First-principles data

Within r2SCAN on HSE06 geometries, the scandium–fluorine complex (ScSi–FC) in 4H-SiC (P63mc) (4H polytype, charge +1, spin 1/2, on the hexagonal site of C and the quasi-cubic site of Si, about Cs symmetry, nucleus: C with 4 Si at 1.87 to 1.89 Å, 4.57 Å from the atom with the most spin) is found to have a spin-up minus spin-down electron count in the atom's Voronoi cell of 0.020 electrons.
Within PBEsol on HSE06 geometries, the hydrogen–tungsten complex (H_i–W_Hf) in monoclinic HfO2 (charge 0, spin 1/2, about C1 symmetry, nucleus: W with 1 H at 1.64 Å and 7 O at 2.01 to 2.23 Å, part of the defect and with the most spin) is found to have a spin-up minus spin-down electron count in the atom's Voronoi cell of 0.707 electrons.
The hydrogen–gallium complex (H_i–Ga_Ti) in rutile (TiO2) (charge -1, spin 1/2, about C1 symmetry, nucleus: Ti with 6 O at 1.95 to 2.04 Å, with the most spin) was studied in DD-PBE0 on HSE06 geometries, where its spin-up minus spin-down electron count in the atom's Voronoi cell equals 0.591 electrons.
Within r2SCAN on HSE06 geometries, antimony replacing lanthanum (SbLa) in hexagonal La2O3 (charge -1, spin 1/2, about Cs symmetry, nucleus: La with 7 O at 2.33 to 2.79 Å, 3.93 Å from the atom with the most spin) (remark: this charge is never the stable one) is found to have a spin-up minus spin-down electron count in the atom's Voronoi cell of 0.005 electrons.
Within DD-PBE0 on HSE06 geometries, the tantalum–hafnium complex (TaZr–HfZr) in baddeleyite (ZrO2) (charge 0, spin 1/2, about C1 symmetry, nucleus: Zr with 7 O at 2.05 to 2.29 Å, 3.44 Å from the atom with the most spin) is found to have a spin-up minus spin-down electron count in the atom's Voronoi cell of 0.013 electrons.
The vacancy–tin complex (VSi–SnGe) in zincblende Si0.5Ge0.5 (an ordered alloy, charge +1, spin 1/2, about Cs symmetry, nucleus: Si with 4 Ge at 2.39 to 2.42 Å, 6.01 Å from the atom with the most spin, mean of 2 alike) was studied in hybrid DFT (HSE06) (remark: sensitive to the k-mesh), where its spin-up minus spin-down electron count in the atom's Voronoi cell equals 0.021 electrons, its s contribution to the site's PAW-sphere spin magnetisation equals 0.001 electrons, its spin-up minus spin-down p occupation in the atom's PAW sphere equals 0.009 electrons and its integrated d spin density inside the atomic PAW sphere equals 0.001 electrons.
Sn on Ge's site next to interstitial H in diamond-cubic Ge (Fd-3m) (at the measured lattice, charge 0, spin 1/2, about C3v symmetry, nucleus: Ge with 4 Ge at 2.45 to 2.46 Å, 9.14 Å from the atom with the most spin, mean of 3 alike) was studied in DD-PBE0 on HSE06 geometries (remark: this charge is never the stable one; sensitive to the k-mesh), where its spin-up minus spin-down electron count in the atom's Voronoi cell equals 0.008 electrons.
The vacancy–gallium complex (VAs–GaAs) in GaAs (charge +2, spin 1/2, about Cs symmetry, nucleus: As with 4 Ga at 2.43 to 2.46 Å, 4.02 Å from the atom with the most spin, mean of 2 alike) was studied in DD-PBE0 on HSE06 geometries (remark: probably depends on the cell's size), where its spin-up minus spin-down electron count in the atom's Voronoi cell equals 0.022 electrons.
Cobalt replacing aluminum (CoAl) in α-Al2O3 (R-3c) (charge -2, spin 1, about C3 symmetry, nucleus: Co with 6 O at 2.04 to 2.18 Å, part of the defect and with the most spin) was studied in PBEsol on HSE06 geometries, where its spin-up minus spin-down electron count in the atom's Voronoi cell equals 1.826 electrons.
Within DD-PBE0 on HSE06 geometries, platinum replacing hafnium (PtHf) in ordered Hf0.5Zr0.5O2 (Pc) (polar orthorhombic phase, Hf and Zr in alternate (001) planes, charge -1, spin 1/2, about C1 symmetry, nucleus: Zr with 7 O at 2.03 to 2.28 Å, 3.22 Å from the atom with the most spin) is found to have a spin-up minus spin-down electron count in the atom's Voronoi cell of -0.002 electrons.
Within r2SCAN on HSE06 geometries, the tellurium–gold complex (TeSi–AuSi) in Si (charge +1, spin 1, about C3v symmetry, nucleus: Si with 4 Si at 2.35 to 2.36 Å, 5.92 Å from the atom with the most spin, mean of 6 alike) (remark: the ground state is unsure) is found to have a spin-up minus spin-down electron count in the atom's Voronoi cell of 0.035 electrons.
Hafnium replacing gallium (HfGa) in GaP (charge -1, spin 1, about C3v symmetry, nucleus: Ga with 4 P at 2.35 to 2.36 Å, 7.73 Å from the atom with the most spin, mean of 6 alike) was studied in DD-PBE0 on HSE06 geometries, where its spin-up minus spin-down electron count in the atom's Voronoi cell equals 0.006 electrons.